Computed values

| crystal | symmetry | functional | remark | net magnetization [Bohr magnetons per atom] |
|---|---|---|---|---|
| Ag14AuIn7Ga6O28 | P-1 | r2SCANh | - | 0.00 |
| MgHf2TiN4 | P-3m1 | r²SCAN | - | 0.00 |
| MgB2C2 | Pbcn | PBEsol | - | 0.00 |
| FeAlN2 | Pna2_1 | r²SCAN | - | 0.00 |
| Zr5Tl6C4 | P-3m1 | r²SCAN | - | 0.00 |
| Ag23SnTcSb7O32 | C2 | r²SCAN | - | 0.00 |
| ScOs3Be2Al6 | P6/mmm | r²SCAN | - | 0.00 |
| Ca2La2NiO7 | Pc | HSEsol | - | 0.00 |
| Bi3S4 | R-3m | r2SCAN+rVV10 | - | 0.00 |
| Na2Ba3Bi2Zn2Zr2O7 | I4/mmm | r²SCAN | - | 0.00 |
| CaZnO2 | Pnma | r²SCAN | - | 0.00 |
| Cs2KY4CuTa8O28 | C2 | HSE06 | - | 0.00 |
| TaNb5HgBi | Cmcm | r²SCAN | - | 0.00 |
| Pt4Ag3Au5 | P-62m | PBEsol | - | 0.00 |
| 3R beta-CuSCN | - | HSE06 | - | 0.00 |
| Re2OsCu | Cmcm | r²SCAN | - | 0.00 |
| Se5S | C2 | r2SCAN+rVV10 | - | 0.00 |
| Cr4Co2IrPt | Pmmn | LDA | - | 0.00 |
| Ni16USi7O32 | P-43m | r2SCAN+U | the magnetic order is undecided | 0.04 |
| WOs2Ir | P2/m | r²SCAN | - | 0.00 |
| Rb4BeNb2Te8 | P-1 | r2SCAN+rVV10 | - | 0.00 |
| Hf3TaRu4 | Im-3m | r²SCAN | - | 0.00 |
| BaDyAgSe3 | Cmcm | r²SCAN | 4f moments left out | 0.00 |
| RbAl2SbTe2 | P-4m2 | optB86b-vdW | - | 0.00 |
| AgBiS | Pnma | r²SCAN | - | 0.00 |
| Ba3YIn2O4 | P-42_1m | r²SCAN | - | 0.00 |
| RhCuAl2 | Fm-3m | r2SCAN+rVV10 | - | 0.00 |
| Y2Ni2O7 | P-1 | r²SCAN | the magnetic order is undecided | 0.55 |
| InGa3N4 | Cm | HSE06 | - | 0.00 |
| VSbO5 | P2_1 | r2SCAN+U+rVV10 | - | 0.00 |
| BaScON | P4/nmm | r²SCAN | - | 0.00 |
| Cs2O | Pnnm | r²SCAN | - | 0.00 |